Simulation summary

| Formula | System | Functional | Remark | Result |
|---|---|---|---|---|
| SiO2(101) (α-cristobalite) with 4.9 F nm⁻² | etch step (*O)2SiF2 + HF(g) + H2O(g) → (*O)SiF3 + *OH + H2O(g) (HF breaking the Si-O back bond, with H2O as the proton's relay; once the site has reacted with 1 HF), 1.63 nm² supercell | RPBE//r2SCAN+rVV10 | r2SCAN+rVV10 missed its lab check on barriers | forward activation barrier starting from the adsorbed reactant 0.97 eV; transition-state energy vs. reactants at infinite separation 0.66 eV; reverse reaction barrier with the products still adsorbed 0.69 eV |
| the gas-phase dissociative electron attachment e⁻ + CaF → Ca + F⁻ | - | ωB97M-V//ωB97X-D3(BJ) | not checked against measurements | thermochemical onset at 0 K 2.02 eV |
| α-alumina | Fe(i), charge +1, spin 3/2, about Ci symmetry, nucleus: Al with 6 O at 1.84 to 1.98 Å, 3.68 Å from the atom with the most spin, mean of 2 alike | r2SCAN on HSE06 geometries | - | aluminum-27 nuclear quadrupole coupling eQV_zz/h -2.32 MHz; site spin magnetisation (Voronoi-cell integration) 0.003 electrons |
| N_O defect in a-In-Ga-Zn-O with a cation ratio of In:Ga:Zn = 2:2:1 | at an O position whose bonds measured 1.82 and 1.86 Å to Ga and 1.95 Å to Zn before the defect was introduced | r2SCAN meta-GGA | a learned potential made the glass; not checked against measurements, and a related check on crystals missed; a single hole may be bound too weakly; one site in one model | (0/+) defect level below the bottom of the conduction band 0.93 eV; (-/0) defect level below the bottom of the conduction band -0.20 eV; (0/+) defect level above the top of the valence band 0.41 eV; (-/0) defect level above the top of the valence band 1.54 eV |
| F on O's site in amorphous In2O3 | charge -1, as a fluoride ion, with two electrons trapped near it, with F bonded to In at 2.21 Å, In at 2.22 Å | r2SCAN meta-GGA | a learned potential made the glass; in a larger cell the conduction band may take its electrons | largest harmonic vibrational wavenumber with only the defect atoms free to move 350 cm^-1; Bader effective charge of that F -0.82 e |
| reaction SeOCl2(g) + e⁻ → SeCl2⁺(g) + O(g) + 2e⁻ | - | B2GP-PLYP-D3(BJ)//ωB97X-D3(BJ) | not checked against measurements | thermochemical onset at 0 K 12.86 eV |
| rutile germanium dioxide | Ti(Ge) | DD-RSH-CAM | this method missed its lab check | minimum stable charge state -1 e |
| breakup of surface-bound CH3CCH into surface-bound CH3CC and H fragments on (021)-oriented, Si-terminated C49 TiSi2 (crystal axes chosen so that a < c < b) | - | rev-vdW-DF2 | this method missed its lab check | activation barrier relative to the adsorbed reactant 0.46 eV; ETS − E(gas-phase reactant) -1.78 eV |
| c-boron nitride | Cr(B), q = +1, S = 2/2, without phonon–carrier scattering, n_def = 1×10²⁰ cm⁻³ | r2SCAN + T-matrix and Boltzmann transport | this method missed its lab check on dopants that give free carriers; the defect's scattering is probably a little low; leaves out scattering by the defect's spin or reorientation | average phonon-defect scattering rate at 3 THz due to force-constant changes only 0.21 ns⁻¹; average phonon-defect scattering rate at 4 THz due to force-constant changes only 0.71 ns⁻¹; average phonon-defect scattering rate at 6 THz due to force-constant changes only 4.6 ns⁻¹; average phonon-defect scattering rate at 8 THz due to force-constant changes only 23 ns⁻¹; average phonon-defect scattering rate at 12 THz due to force-constant changes only 230 ns⁻¹; average phonon-defect scattering rate at 16 THz due to force-constant changes only 120 ns⁻¹ |
| TaCp(CO)2 adsorbed on N-terminated ε-TaN(10-11) | - | rev-vdW-DF2 | this method missed its lab check | formation energy w.r.t. Ta(s) + CH4(g) + H2O(g) + H2(g) 4.91 eV |
| amorphous In-Ga-Zn-O (In:Ga:Zn = 1:1:4) | Zn atom (bonded to 4 O; 3.45 Å from the defect) at an O vacancy holding one H (charge +1; as H on metal; the missing O was bonded to 4 Zn; nearest metals Zn at 2.0 Å, Zn at 2.0 Å, Zn at 2.0 Å, Zn at 3.0 Å and Zn at 3.4 Å) | LAK on r2SCAN geometries | such values missed their lab check; a learned potential made the glass; the sign means little, as η is near 1 | QCC C_Q for Zn-67 32.6 MHz |
| Al/Ta co-substituted rutile TiO2 (1 Al and 1 Ta per 8 f.u., each replacing one Ti) | most energetically favorable configuration examined, (110) film with 0% biaxial misfit strain, symmetry Cm, ideal rutile parent-cell axes a ≤ b | DFT-LDA | not checked against measurements; for one orientation of the dopants | unit-cell edge length a 4.551 angstrom; b lattice parameter 4.551 angstrom; cell parameter along the c axis 2.929 angstrom; unit-cell volume per formula unit (V/Z) 30.33 Å^3; maximum absolute deviation of the lattice angles α, β, γ from 90° 0.3 degrees |
| a-InGaZnO4 with interstitial O | where the defect of charge 0 is a peroxide species, first O coordinated to Ga at 1.91 and 2.08 Å, second to Zn at 2.00 Å and In at 2.17 Å | HISS | a learned potential made the glass; not checked against measurements, and a related check on crystals missed; a single hole may be bound too weakly; one site in one model; includes a lasting rearrangement of the glass; a lower form of another sort isn't counted | effective correlation energy U -1.11 eV |
| (111) face of silicon with Cl at a coverage of 5.2 nm⁻² substituting for H in an original termination of one H per outermost atom | recoil ejection of SiCl from the surface, 8.998 eV of recoil energy imparted along the outward normal to the entire SiCl moiety, attached via 3 Si–Si bonds with its Si lying 2.07 Å beneath the topmost atom, 1.15 nm² simulation cell, 0 K, single run | r2SCAN molecular dynamics | - | maximum attractive force on the departing SiCl 4.72 eV/Å; upward displacement of the SiCl at maximum restoring force 1.10 angstrom; angle of departure from the surface normal as the recoiling SiCl comes clear 3 degrees; in-plane COM kinetic energy of the outgoing SiCl as it escapes the surface 0.00 eV; KE_rot + KE_vib of SiCl as it clears the surface 0.06 eV; total kinetic energy of the slab atoms at the moment the SiCl comes clear 1.29 eV |
| isolated system of one neutral strontium atom and one neutral platinum atom | lowest state found, referenced to the free atoms | scalar-relativistic r2SCAN | not checked against measurements; lacks spin-orbit coupling, which matters here | interaction energy ΔE_int at 1.8 Å 1.423 eV; interaction energy ΔE_int at 2 Å -2.397 eV; interaction energy ΔE_int at 2.2 Å -3.784 eV |
| beta-silicon nitride | Mg(Si)–Ti(Si) pair, q = -2, point group C1 | RPBE at r2SCAN's lattice | - | average distance between the defect Mg atom and 4 neighboring N atoms 1.943 angstrom |